[HSE06] marcasite lithium superoxide in Pnnm, No. 58: highest vibration at Γ, without the longitudinal shift, in HSE06 = 1315 cm⁻¹, scattering efficiency of the strongest Raman line above 50 cm⁻¹ in HSE06 = 63.6 10⁻⁹ per cm and steradian, scattering efficiency of all the Raman lines above 50 cm⁻¹, longitudinal ones aside, in HSE06 = 159.3 10⁻⁹ per cm and steradian, share of the strongest Raman line in the spectrum's area, in HSE06 = 40 %